First-principles data

When a neutral Zn-on-Cd antisite defect (site 2 of 3) in ordered Cd₀.₃₇₅Zn₀.₆₂₅Se [#25] (supercell size: 32 atoms) is calculated with HSE03+SOC, the calculated largest Eg near the Fermi energy is 1.623 eV and the calculated gap between the highest occupied and lowest unoccupied levels is 1.623 eV. When a Zn dopant on a Ta site in B-tantala (1-in-12 replacement) is calculated with PBE0 (remark: doubtful), the calculated largest Eg near the Fermi energy is 2.838 eV. In the lab, undoped Ta2O5 (phase not stated) shows a band gap of 4.2 eV (300 K).